Calculated properties

| crystal | symmetry | case | theory | remark | result | measured |
|---|---|---|---|---|---|---|
| CsRbReO4 | I-4 | - | GGA-PBEsol | - | Hill shear modulus 2.73 GPa; polycrystalline Young's modulus (Hill) 7.75 GPa; C11 26.73 GPa; C12 14.40 GPa; C13 12.08 GPa; C33 15.86 GPa | - |
| HfTi$_{3}$SiC$_{2}$ | Cmcm, #63 | - | MACE-MPA-0 (machine-learned potential) | - | Hill shear modulus 96.37 GPa; polycrystalline Young's modulus (Hill) 246.7 GPa; Hill-averaged Poisson ratio 0.280; longitudinal wave velocity of the polycrystalline aggregate 6.889 km s⁻¹; transverse acoustic velocity v$_{T}$ in polycrystalline form 3.809 km s⁻¹; elastic-constant Debye temperature T$_{D}$ 532.5 K | - |
| Hg$_{3}$SnPb$_{2}$As$_{3}$Sb$_{3}$ | Cm, #8 | - | PET-MAD-S 1.6 (machine-learned potential) | - | Hill shear modulus 12.37 GPa; polycrystalline Young's modulus (Hill) 33.81 GPa; Hill-averaged Poisson ratio 0.367; longitudinal wave velocity of the polycrystalline aggregate 2.832 km s⁻¹; transverse acoustic velocity v$_{T}$ in polycrystalline form 1.297 km s⁻¹; elastic-constant Debye temperature T$_{D}$ 136.4 K | - |
| ordered In$_{0.8}$Al$_{0.2}$Sb | Cm, #8 | - | PET-OMat-S (machine-learned potential) | - | Hill shear modulus 19.08 GPa; polycrystalline Young's modulus (Hill) 49.39 GPa; Hill-averaged Poisson ratio 0.294; H$_{V}$ (empirical estimate) 2.881 GPa; longitudinal wave velocity of the polycrystalline aggregate 3.557 km s⁻¹; transverse acoustic velocity v$_{T}$ in polycrystalline form 1.921 km s⁻¹ | - |
| Sc$_{2}$In$_{3}$YN$_{6}$ | P3m1, #156 | - | GGA-PBEsol | - | Hill shear modulus 107.4 GPa; polycrystalline Young's modulus (Hill) 270.4 GPa; C11 359.2 GPa; C12 112.5 GPa; C13 99.02 GPa | - |
| ordered Rb$_{2}$Zn$_{0.5}$Cd$_{0.5}$Si$_{0.5}$Sn$_{0.5}$ | Cm, #8 | - | MACE-MPA-0 (machine-learned potential) | - | Hill shear modulus 4.35 GPa; polycrystalline Young's modulus (Hill) 11.66 GPa; Hill-averaged Poisson ratio 0.339; longitudinal wave velocity of the polycrystalline aggregate 2.234 km s⁻¹; transverse acoustic velocity v$_{T}$ in polycrystalline form 1.103 km s⁻¹; elastic-constant Debye temperature T$_{D}$ 109.0 K | - |
| Mg3NiO4 | Cmmm | - | PET-OMat-S (machine-learned potential) | - | Hill shear modulus 108.6 GPa; polycrystalline Young's modulus (Hill) 266.2 GPa; highest Γ-point phonon frequency of the simulation cell 552.5 cm^-1; Hill-averaged Poisson ratio 0.226; longitudinal wave velocity of the polycrystalline aggregate 8.493 km s⁻¹; transverse acoustic velocity v$_{T}$ in polycrystalline form 5.056 km s⁻¹ | - |
| TiZnAl | P6$_{3}$/mmc, #194 | - | HSE | - | Hill shear modulus 90.02 GPa; polycrystalline Young's modulus (Hill) 215.0 GPa; C11 237.8 GPa; C12 72.76 GPa; C13 50.91 GPa; C33 231.9 GPa | - |
| ZrRhAl5 | P4/mmm | - | PET-OMAD-S (machine-learned potential) | - | Hill shear modulus 66.86 GPa; polycrystalline Young's modulus (Hill) 166.7 GPa; C11 205.9 GPa; C12 48.77 GPa; C13 68.04 GPa; C33 206.9 GPa | - |
| ZnSb$_{2}$O$_{6}$ | P$\bar{3}$1m, #162 | - | PET-OMat-S (machine-learned potential) | - | Hill shear modulus 48.70 GPa; polycrystalline Young's modulus (Hill) 128.5 GPa; C11 263.0 GPa; C12 128.0 GPa; C13 56.38 GPa; C33 142.8 GPa | - |
| NiMn$_{2}$TiO$_{6}$ | R3, #146 | - | r²SCAN | - | Hill shear modulus 86.41 GPa; polycrystalline Young's modulus (Hill) 225.7 GPa; C11 332.0 GPa; C12 143.9 GPa; C13 127.6 GPa; C33 287.2 GPa | - |
| Sn3FeNi12 | P4/mmm | - | MACE-MPA-0 (machine-learned potential) | - | Hill shear modulus 82.70 GPa; polycrystalline Young's modulus (Hill) 214.7 GPa; C11 257.5 GPa; C12 134.6 GPa; C13 142.9 GPa; C33 240.6 GPa | - |
| K$_{2}$ScH$_{5}$ | P4/mmm, #123 | - | DFT-LDA | - | Hill shear modulus 10.52 GPa; polycrystalline Young's modulus (Hill) 26.30 GPa; C11 32.71 GPa; C12 2.91 GPa; C13 6.85 GPa | - |
| Ni$_{2}$PbGa$_{2}$ | P6$_{3}$/mmc, #194 | - | r²SCAN | doubtful | Hill shear modulus 40.65 GPa; polycrystalline Young's modulus (Hill) 108.3 GPa; Hill-averaged Poisson ratio 0.332; longitudinal wave velocity of the polycrystalline aggregate 4.164 km s⁻¹; transverse acoustic velocity v$_{T}$ in polycrystalline form 2.088 km s⁻¹; elastic-constant Debye temperature T$_{D}$ 273.7 K | - |
| MoMnAs | P-43m | - | PET-OMat-S (machine-learned potential) | - | Hill shear modulus 59.06 GPa; polycrystalline Young's modulus (Hill) 159.2 GPa; highest Γ-point phonon frequency of the simulation cell 316.2 cm^-1; E − E(F$\bar{4}$3m ordering) 222.3 meV atom⁻¹; Hill-averaged Poisson ratio 0.347; longitudinal wave velocity of the polycrystalline aggregate 5.632 km s⁻¹ | - |
| ordered Ga$_{0.8}$Al$_{0.2}$P$_{0.4}$As$_{0.6}$ | Imm2, #44 | - | PET-MAD-S 1.6 (machine-learned potential) | - | Hill shear modulus 43.48 GPa; polycrystalline Young's modulus (Hill) 107.9 GPa; Hill-averaged Poisson ratio 0.240; H$_{V}$ (empirical estimate) 6.566 GPa; longitudinal wave velocity of the polycrystalline aggregate 5.309 km s⁻¹; transverse acoustic velocity v$_{T}$ in polycrystalline form 3.103 km s⁻¹ | - |
| Pb$_{2}$Sc$_{2}$O$_{5}$ | C2/m, #12 | - | MACE-MPA-0 (machine-learned potential) | - | Hill shear modulus 31.05 GPa; polycrystalline Young's modulus (Hill) 81.01 GPa; Hill-averaged Poisson ratio 0.305; longitudinal wave velocity of the polycrystalline aggregate 4.062 km s⁻¹; transverse acoustic velocity v$_{T}$ in polycrystalline form 2.153 km s⁻¹; elastic-constant Debye temperature T$_{D}$ 283.8 K | - |
| Cd$_{2}$ZnS$_{2}$Te | P3m1, #156 | - | GGA-PBEsol | - | Hill shear modulus 17.45 GPa; polycrystalline Young's modulus (Hill) 47.29 GPa; C11 77.77 GPa; C12 40.12 GPa; C13 39.06 GPa; C33 101.4 GPa | - |
| InGa3P2Sb2 | Cmm2 | - | r²SCAN | - | Hill shear modulus 37.86 GPa; polycrystalline Young's modulus (Hill) 94.61 GPa; Hill-averaged Poisson ratio 0.249; H$_{V}$ (empirical estimate) 5.717 GPa; longitudinal wave velocity of the polycrystalline aggregate 4.726 km s⁻¹ | - |
| Zn6MnO8 | Fm-3m | - | MACE-MPA-0 (machine-learned potential) | - | Hill shear modulus 52.83 GPa; polycrystalline Young's modulus (Hill) 142.9 GPa; C11 209.6 GPa; C12 137.3 GPa; C44 68.10 GPa; Hill-averaged Poisson ratio 0.352 | - |
| ordered In$_{0.5}$Ga$_{0.5}$Se$_{0.5}$Te$_{0.5}$ | P$\bar{6}$m2, #187 | - | MACE-MPA-0+D3(BJ) (machine-learned potential) | - | Hill shear modulus 15.17 GPa; polycrystalline Young's modulus (Hill) 38.32 GPa; C11 53.79 GPa; C12 21.23 GPa; C13 13.09 GPa; C33 43.34 GPa | - |
| ordered LiAl$_{0.25}$Ga$_{0.75}$O$_{2}$ | P1, #1 | - | MACE-MPA-0 (machine-learned potential) | - | Hill shear modulus 51.41 GPa; polycrystalline Young's modulus (Hill) 128.8 GPa; Hill-averaged Poisson ratio 0.253; longitudinal wave velocity of the polycrystalline aggregate 6.507 km s⁻¹; transverse acoustic velocity v$_{T}$ in polycrystalline form 3.743 km s⁻¹; elastic-constant Debye temperature T$_{D}$ 555.1 K | - |
| Bi3Te2S2 | C2/m | - | PET-MAD-S 1.6 (machine-learned potential) | doubtful: it relaxed to a cell whose proportions differ from the given one's by over 8% | Hill shear modulus 8.47 GPa; polycrystalline Young's modulus (Hill) 23.01 GPa; Hill-averaged Poisson ratio 0.358; longitudinal wave velocity of the polycrystalline aggregate 2.393 km s⁻¹; transverse acoustic velocity v$_{T}$ in polycrystalline form 1.127 km s⁻¹; elastic-constant Debye temperature T$_{D}$ 117.0 K | - |
| KTlI$_{2}$ | R$\bar{3}$m, #166 | - | SevenNet-0 (machine-learned potential) | - | Hill shear modulus 2.99 GPa; polycrystalline Young's modulus (Hill) 8.28 GPa; C11 16.68 GPa; C12 8.52 GPa; C13 11.47 GPa; C33 12.80 GPa | - |
| CoNi7 | Fm-3m | - | SevenNet-0 (machine-learned potential) | - | Hill shear modulus 79.53 GPa; polycrystalline Young's modulus (Hill) 213.6 GPa; C11 288.8 GPa; C12 195.3 GPa; C44 113.5 GPa; Hill-averaged Poisson ratio 0.343 | - |
| Cu2ZnGeSe4 | Aem2 | - | PET-MAD-S 1.6 (machine-learned potential) | - | Hill shear modulus 26.87 GPa; polycrystalline Young's modulus (Hill) 70.50 GPa; highest Γ-point phonon frequency of the simulation cell 252.3 cm^-1; E − E(I$\bar{4}$2m ordering) 3.457 meV atom⁻¹; Hill-averaged Poisson ratio 0.312; longitudinal wave velocity of the polycrystalline aggregate 4.219 km s⁻¹ | - |
| TiPd$_{2}$O$_{6}$ | P$\bar{3}$1m, #162 | keeping the ZrPd$_{2}$O$_{6}$ lattice | r²SCAN | - | Hill shear modulus 94.20 GPa; polycrystalline Young's modulus (Hill) 234.4 GPa; C11 304.2 GPa; C12 97.77 GPa; C13 101.1 GPa | - |
| Pt$_{7}$Co | I4/mmm, #139 | - | MACE-MPA-0 (machine-learned potential) | not the ground state | Hill shear modulus 73.39 GPa; polycrystalline Young's modulus (Hill) 200.7 GPa; highest Γ-point phonon frequency of the simulation cell 196.1 cm^-1; Hill-averaged Poisson ratio 0.367; longitudinal wave velocity of the polycrystalline aggregate 4.243 km s⁻¹; transverse acoustic velocity v$_{T}$ in polycrystalline form 1.945 km s⁻¹ | - |
| beta-cristobalite SiO$_{2}$ | I$\bar{4}$2d, #122 | - | PBEsol+D3(BJ) | - | Hill shear modulus 28.30 GPa; polycrystalline Young's modulus (Hill) 61.02 GPa; C11 79.02 GPa; C12 -35.08 GPa; C13 16.87 GPa | SiO2 (amorphous, silica glass): shear modulus 31.2 GPa; SiO2 (amorphous, vitreous): Young's modulus 73 GPa (298 K) |
| BaHfP$_{2}$ | R$\bar{3}$m, #166 | - | PET-OMat-S (machine-learned potential) | - | Hill shear modulus 44.87 GPa; polycrystalline Young's modulus (Hill) 111.9 GPa; C11 124.6 GPa; C12 35.61 GPa; C13 51.61 GPa; C33 139.7 GPa | - |
| CoAu$_{7}$ | I4/mmm, #139 | - | SevenNet-0 (machine-learned potential) | doubtful | Hill shear modulus 9.18 GPa; polycrystalline Young's modulus (Hill) 26.88 GPa; Hill-averaged Poisson ratio 0.465; longitudinal wave velocity of the polycrystalline aggregate 2.853 km s⁻¹; transverse acoustic velocity v$_{T}$ in polycrystalline form 0.732 km s⁻¹; elastic-constant Debye temperature T$_{D}$ 95.98 K | - |
| Sc$_{4}$SnSe$_{3}$ | Cmmm, #65 | keeping the Sc$_{4}$GeSe$_{3}$ lattice | PET-OMat-S (machine-learned potential) | - | Hill shear modulus 42.42 GPa; polycrystalline Young's modulus (Hill) 110.1 GPa; Hill-averaged Poisson ratio 0.298; longitudinal wave velocity of the polycrystalline aggregate 5.255 km s⁻¹; transverse acoustic velocity v$_{T}$ in polycrystalline form 2.817 km s⁻¹; elastic-constant Debye temperature T$_{D}$ 340.6 K | - |